compound & system & theory & min. d(Hf–Ge), adsorbate Hf to surface Ge [Å] & largest change in d(Hf–Cl) from the free to the adsorbed molecule [Å] \\
\hline
HfCl4 on clean Ge(111)-(2×2) with adatoms and rest atoms & 0.60 intact molecules per nm² & r²SCAN+rVV10 & 2.95 & 0.046 \\